Simulation summary

Crystal	Symmetry	System	Functional	Volume per atom [Å^3/atom]
monoclinic ordered WS$_{1.75}$Te$_{0.25}$	Cm	+0.8% uniaxial strain along [100]	PBE+D3(BJ)	19